crystal	space group	theory	net magnetization [Bohr magnetons per atom]
GeS2 (germanium disulfide)	P-4m2, No. 115	r²SCAN+rVV10	0.0
Ca2Mg(CO3)3	P31c	DFT-r2SCAN	0.0
Ag2PdLi2	R-3m, No. 166	rev-vdW-DF2	0.0
Fe3Mn15V3Si7	R3, No. 146	DFT-r2SCAN	0.1
Hf6AlN4	R-3m, No. 166	DFT-PBEsol	0.0
POF3 (phosphorus oxyfluoride)	R3m, No. 160	HSE06+D3	0.0
Ti3B3N	Cmcm, No. 63	DFT-r2SCAN	0.0
BaMgCd4P4	P-3m1	DFT-r2SCAN	0.0
PtSe	P42/m, No. 84	DFT-HSE06	0.0
SrSbF	P21/m, No. 11	vdW-DF-cx	0.0
MoV2O6	P42/mnm, No. 136	DFT-r2SCAN	0.4
Ca6CBi2	Fm-3m	r²SCANh	0.0
Ti3PbO7	R-3m, No. 166	DFT-HSE06	0.0
Nb4As3Te2	R3m	optB86b-vdW	0.0
gamma-tantalum oxynitride	-	DFT-r2SCAN	0.0
CaMg4O5	R-3m	DFT-r2SCAN	0.0